DFT results

r2SCAN ΔSCF on r2SCAN+rVV10 geometries predicts that a surface W atom (bonded to O and 10 W, and to N of the adsorbate; 1.0 Å below the adsorbate-free surface's top heavy atom; one of 2 alike) beside the adsorbed product of the step Hf(NMe2)4 → Hf(NMe2)3* + NMe2* on W(110), with half a layer of O in threefold hollows (2×1) (coverage 0.88 per nm²) (remark: its lab check passed, but had no case like this; the product may have lower forms) has a W 4f7/2 binding energy (referenced to the Fermi level, calibrated to one measured line) of 31.53 eV, an E_B(W 4f7/2) − E_B(substrate W 4f7/2) of 0.14 eV, a W 4f7/2 CLS in the initial-state approximation, relative to the substrate peak of 0.33 eV and a ΔBE_final(W 4f7/2) vs. substrate peak of -0.19 eV.